Simulation summary

transition-state theory on optB88-vdW//r²SCAN+rVV10 predicts that bis(ethylcyclopentadienyl)ruthenium adsorbed on amorphous HfO2 with 6.7×10¹⁴ OH/cm² (1.19 nm² supercell, gas pressure 10 Pa) (remark: not checked against measurements; crowded by its periodic images; one patch of a glass that a learned potential made) has a log10 of the equilibrium fractional coverage by the intact molecule at 250 °C, ignoring reactions of -0.2.